Crystal  Space group  Functional  Remark  Result
MgBa<sub>3</sub>Sb<sub>2</sub>O<sub>9</sub>  P-3m1  r2SCAN  -  average Ba Bader charge 1.58 e; average Mg Bader charge 1.78 e; average Sb Bader charge 3.01 e; average O Bader charge -1.40 e
NbV2W3Mo6  Cmmm  r2SCAN  -  unscreened Drude plasma energy 6.54 eV; minimum principal-axis bare plasma energy ħω_p,min 6.13 eV; lowest plasmon excitation energy 10.90 eV; localized surface plasmon resonance quality factor −ε<sub>1</sub>/ε<sub>2</sub> at 633 nm 0.08; total solar absorptance of an opaque surface 34 %; T<sub>lum</sub> (film thickness 10 nm) 16 %
Mg<sub>2</sub>TlNaF<sub>6</sub>  P4/mmm  r2SCAN  -  density of states effective mass for electrons 1.6 m₀; effective density of states at the conduction band edge at 300 K 4.9e+19 cm^-3; energy difference between the first and second conduction bands 1.63 eV; effective mass of a hole (m*<sub>h</sub>) 1.4 m₀; density of states effective mass of holes 4.6 m₀; effective density of states for holes at T = 300 K 2.5e+20 cm^-3
Zr2CrB6  P6/mmm  r2SCAN  metallic, and in good metals electrons carry most of the heat  ratio of bulk to shear moduli (K/G) 1.07; v<sub>l</sub> 9.49 km/s; transverse sound velocity 6.13 km/s; mean acoustic wave velocity 6.72 km/s; characteristic Debye temperature Θ 942 K; minimum lattice thermal conductivity 2.7 W/mK